First-principles data

Crystal; Space group; System; Method; Remark; Result
CrAs2Se6; R3; +1.6% biaxial strain in the (0001) plane; r²SCAN+rVV10; -; magnetic moment 0.2 μB/atom
TiSnPtSe6; P3m1; +2% uniaxial strain along [1-100], other dimensions held; r²SCAN+D3(BJ); -; "density of states N(E) averaged over approximately EF ± 0.2 eV 0.146 states/eV per atom; strain energy 3.595 meV/atom; σ_uniaxial (tensile > 0) 2.551 GPa"
trigonal AuNiF₆; P-3; -; DFT-PBEsol; -; "density of states N(E) averaged over approximately EF ± 0.4 eV 0.415 states/eV per atom; spin polarisation in the vicinity of the Fermi level -24.29 %; maximum local spin moment 1.265 μB; energy relative to the R-3 ordering -6.617 meV/atom"
tetragonal BeCd₄Te₅; I-4; -; DFT-r2SCAN; -; lowest optical phonon frequency at Γ (imaginary shown as negative) 45.41 cm-1
orthorhombic SrNiAl₂; Cmcm; -; DFT-HSE06; -; volume 21 Å³ per atom
rhombohedral cesium hexafluoroiodate(V); R-3m; -; DFT-HSE06; doubtful: two programs disagree under PBEsol; calculated band gap 5.3 eV
ZrTl2; I41/amd; -; DFT-r2SCAN; -; volume 24 Å³ per atom
C4H12F4O2Se2Sn2; P-1; at 0.5 GPa; r²SCAN+D3(BJ); -; lowest optical phonon frequency at Γ (imaginary shown as negative) 53.03 cm-1
tetragonal Ti₂Cu₃; I4/mmm; -; DFT (LDA); -; magnetic moment 0.0 μB/atom
cubic La₂AgSi; Fm-3m; -; DFT-PBEsol; -; ΔEf -0.4 eV per atom
HfZrCo4; F-43m; -; DFT-HSE06; -; ΔEf 0.2 eV per atom
tetragonal TiSiP; P4/nmm; -; DFT-PBEsol; -; volume 14 Å³ per atom
hexagonal KCdGeO₃F; P-6m2; -; DFT (LDA); -; calculated min. direct gap 0.764 eV
monoclinic Zr₂PtS₆; C2/m; at 6 GPa; HISS; -; "calculated min. direct gap 1.648 eV; orientationally averaged effective hole mass (harmonic average) 0.431 m_e"
tetragonal NpAsSe; P4/nmm; -; DFT-PBEsol; -; "density of states N(E) averaged over approximately EF ± 0.2 eV 2.035 states/eV per atom; spin polarisation in the vicinity of the Fermi level 91.11 %; maximum local spin moment 3.573 μB"
hexagonal CaSb; P6₃/mmc; +4.5% biaxial strain in the (0001) plane, other dimensions held; DFT-HSE06; -; calculated band gap 0.0 eV
Ga2Al4Sb3As3; P3m1; -; DFT-PBEsol; -; ΔEf -0.2 eV per atom
tetragonal Ba₂Al₂P₂O; I4/mmm; -; SCAN; -; density of states N(E) averaged over approximately EF ± 0.2 eV 0.341 states/eV per atom
orthorhombic CoPd; Pmma; -1.5% biaxial strain in the (001) plane; DFT (LDA); -; volume 12 Å³ per atom
monoclinic Sc₄As₂Se₃; C2/m; -; revTPSS; -; calculated band gap 0.2 eV
monoclinic bismuth selenide iodide; P2₁/m; -; LDA (VWN); -; orientationally averaged effective hole mass (harmonic average) 1.886 m_e
AgMnTiS4; Imma; -; DFT-PBEsol; -; "density of states N(E) averaged over approximately EF ± 0.4 eV 0.495 states/eV per atom; Voigt–Reuss–Hill shear modulus 21.64 GPa; VRH Young's modulus 59.39 GPa; maximum local spin moment 3.005 μB; ν (Hill average) 0.372; longitudinal sound velocity vl (polycrystalline) 4.916 km s⁻¹"
LiYBr4; P2/m; +2% uniaxial strain along [010]; DFT (LDA); -; calculated min. direct gap 2.977 eV
orthorhombic RuCo₂IrRh₂Al₆; Pmm2; Pmm2 order with 17% unlike pairs; DFT-PBEsol; -; "density of states N(E) averaged over approximately EF ± 0.4 eV 0.303 states/eV per atom; spin polarisation in the vicinity of the Fermi level 1.29 %; maximum local spin moment 0.104 μB; energy difference ΔE with respect to the Pmm2 arrangement having 33% dissimilar-atom pairs -2.395 meV/atom"